Computed values

Compound & Space group & Functional & Volume [Å3/atom] \\
\hline
TaIrBa$_2$O$_6$ & Fm-3m, no. 225 & GGA-PBEsol & 13 \\
NaLi2TlP2O7 & C2221 & r2SCAN+rVV10 & 13 \\